Crystal & Space group & Case & Method & Result \\
\hline
cubic silicon & Ia-3 & +1.8% shear deformation between [001] and [110] & MACE-MPA-0 (machine-learned potential) & energy relative to the unstrained cell 0.987 meV/atom; shear stress 0.948 GPa \\
cubic TiNiCuAl & F-43m & +0.5% equibiaxial strain in (001) & HSE06 & density of states within about 0.2 eV of the Fermi level 0.327 states/eV per atom; mean Fermi velocity 4.316 10⁵ m/s; energy relative to the unstrained cell 0.355 meV/atom; mean in-plane stress, positive in tension 0.846 GPa \\